When NaLiTa2S6 (R32) (at 10 GPa) is calculated with GGA-PBEsol, the volumetric change is -9.838 %.
When Ga2In2SSe3 (#156) (external pressure of 1 GPa) is calculated with r2SCAN+D3(BJ), the volumetric change is -3.198 %.